Simulation summary

| Compound | Space group | Case | Functional | Theoretical band gap E$_{g}$ [eV] |
|---|---|---|---|---|
| AuAlS$_{2}$ (010) surface | P2/c, monoclinic | 3.5 Å film | HSE06 hybrid DFT | 2.82 |